Simulation summary

transition-state theory on HSE06-D3(BJ)//r²SCAN+rVV10 run on amorphous SiO2 with 4.1 OH per nm², reaction O-H* + Ru(acac)2(CO)2 → O-Ru(acac)(CO)2* + Hacac (Ru(acac)2(CO)2 = bis(acetylacetonato)dicarbonylruthenium) at a full inhibitor layer of acetic acid (bound by AcOH + OH* → C2H3O2* + H2O; 3.4 per nm²), less one molecule per cell,, 1.45 nm² cell, gas at 10 Pa (remark: not checked against measurements; one patch of a glass that a learned potential made; the slab has a lower form; with estimated vibrations) finished: Arrhenius activation energy at 250 °C, relative to the adsorbed state = 1.32 eV, log10(k/s⁻¹) from the adsorbed state at 250 °C = -1.4, log10 k_r (reverse reaction, k_r in s⁻¹) at 250 °C = 7.6, Arrhenius activation energy for desorption of the gaseous product at 250 °C = 0.68 eV, base-10 logarithm of the product desorption rate constant in s⁻¹ at 250 °C = 12.3, decadic logarithm of the reaction probability per incident molecule at 250 °C = -10.9